We ran transition-state theory on r2SCAN+rVV10 with RPBE's prefactor on a single Co adatom at a close-packed step of Ni(100) (remark: this method missed its lab check on barriers; the prefactor is assumed, and may be tenfold off) and found that its rate per path of descending the step by exchange (25 °C) is 0.0056 s⁻¹, its rate per path of descending the step by exchange (100 °C) is 5.6 s⁻¹, its rate per path of descending the step by exchange (250 °C) is 15000 s⁻¹ and its rate per path of descending the step by exchange (400 °C) is 1.1e+06 s⁻¹.

We ran HSE06 ΔSCF on r2SCAN+rVV10 geometries on a C atom (bonded to H, O and 2 C) of intact adsorbed iPrOH on amorphous HfO2 with 6.7 F atoms/nm² (coverage 0.84 per nm²) (remark: its lab check passed, but had no case like this; one small patch, and a learned potential made the glass; the surface is metastable, as it has a lower form; a bond of the surface opens) and found that its core-level C 1s binding energy (from the vacuum level of the adsorbate-free surface, calibrated to one measured line) is 292.65 eV.

We ran hybrid DFT (HSE06) on the (Fe_{Ga}–Sn_{Ga}) defect complex in beta-Ga2O3 (charge +1, spin 5/2, on the Ga site with 6 O at a mean 2.00 Å and the Ga site with 6 O at a mean 2.00 Å, about C1 symmetry, nucleus: O with 2 Ga at 1.84 Å and 1 Fe at 1.93 Å, 1.93 Å from the atom with the most spin) and found that its net p spin on the atom (in its PAW sphere) is 0.096 electrons.

When the reaction Al(CH3)3* → Al(CH3)2* + CH3* on Mo(321) precovered with 7.2 Cl per nm² (1.11 nm² cell) is calculated with rev-vdW-DF2 (remark: the layer rearranges into a higher form than its reference, and a lower one may exist), the Al-C distance in the transition state (breaking bond) is 3.04 Å, the magnitude of the transition state's imaginary frequency (rigid slab) is 39 cm-1, the net Bader charge on the adsorbate in the transition state is -0.03 e and the zero-point correction to the forward barrier is -0.04 eV.

When BH3 adsorbed on Ru(10-15) precovered with 2.4 Me-amd per nm² (1.69 nm² cell, Me-amd: N,N'-dimethylacetamidinate) is calculated with optB88-vdW//rev-vdW-DF2 (remark: the same calculation in rev-vdW-DF2 missed its lab check on clean surfaces; the clean surface's cell may differ in width), the change in adsorption energy from the clean surface (positive if weaker) is 0.18 eV.

We ran transition-state theory on r2SCAN+rVV10 on the reaction PH2C(CH3)3(g) → PHC(CH3)3* + H* (dissociative adsorption; PHC(CH3)3 goes to the Ga atom and H to the As atom) at the two atoms of one dimer (bare Ga and bare As) on clean GaAs(001)-c(4×4)α surface (the dimer is the middle one of its block, 1.28 nm² cell) (remark: this method missed its lab check on barriers) and found that its log10 of the rate constant of crossing the barrier in s⁻¹ (from the adsorbed state, 400 °C) is 2.3, its log10 of the rate constant of crossing the barrier in s⁻¹ (from the adsorbed state, 550 °C) is 4.3 and its log10 of the rate constant of crossing the barrier in s⁻¹ (from the adsorbed state, 700 °C) is 5.6.

We ran PBE0-D3(BJ) on r2SCAN+rVV10 geometries on one He atom in a-MgAl2O4 (at one cell's lowest site, centred 2.48 Å from the nearest atom of the undisturbed glass, closest contact He to O 2.54 Å) (remark: not checked against measurements; a learned potential made the glass) and found that its solution energy (from the free gas, negative if bound) is 0.18 eV.

We ran collision-limit rate theory on CCSD(T)//ωB97X-D3(BJ) on the homogeneous gas-phase protolytic reaction between Hf(OH)2F2 and H2O producing Hf(OH)3F and HF (remark: the same calculation in ωB97M-V missed its lab check on rates; no saddle was found, and the real rate may be far lower) and found that its log10 of an upper bound on the rate constant in cm³ molecule⁻¹ s⁻¹ (100 °C, high-pressure limit) is -15.8, its log10 of an upper bound on the rate constant in cm³ molecule⁻¹ s⁻¹ (200 °C, high-pressure limit) is -14.3, its log10 of an upper bound on the rate constant in cm³ molecule⁻¹ s⁻¹ (300 °C, high-pressure limit) is -13.3 and its log10 of an upper bound on the rate constant in cm³ molecule⁻¹ s⁻¹ (400 °C, high-pressure limit) is -12.6.

We ran PBEsol (partly with r2SCAN force constants) + T-matrix and Boltzmann transport on Zr on Al's site in α-Al2O3 in R-3c (neutral, 1 unpaired electron, 1e20 defects/cm³) (remark: the same calculation in r2SCAN missed its lab check; leaves out scattering by the defect's spin or reorientation; sensitive to a small gap between the defect's levels) and found that its mean phonon-defect scattering rate from the force-constant change alone (2 THz) is 1.6 ns⁻¹, its mean phonon-defect scattering rate from the force-constant change alone (3 THz) is 9.7 ns⁻¹, its mean phonon-defect scattering rate from the force-constant change alone (4 THz) is 39 ns⁻¹, its mean phonon-defect scattering rate from the force-constant change alone (6 THz) is 180 ns⁻¹, its mean phonon-defect scattering rate from the force-constant change alone (8 THz) is 130 ns⁻¹ and its mean phonon-defect scattering rate from the force-constant change alone (12 THz) is 140 ns⁻¹.

We ran HSE06 at r2SCAN's lattice on the (S_{Si}–Se_{Si}) defect complex in diamond cubic Si (charge 0, C3v symmetry) and found that its mean distance from S to 3 Si neighbours (for the defect's S, 64-site cell, one k-point) is 2.296 Å.

When adsorbed H2O2 on bare Pt(111) (coverage 0.94 per nm², reacted: split into 2 × OH (on Pt), 1 O-O bond opened) is calculated with vdW-DF2 (remark: the same calculation in r2SCAN+rVV10 missed its lab check; other products may be lower), the reactive adsorption energy from the gas (negative if exothermic) is -2.41 eV.

When the (P_{In}–Si_{In}) defect complex in zinc-blende InP in F-43m (charge +2, spin 1/2, about Cs symmetry, nucleus: P with 1 Si at 2.28 Å and 2 In at 2.62 Å, with the most spin) is calculated with r2SCAN on HSE06 geometries, the net spin on the atom (in its Voronoi cell) is 0.362 electrons.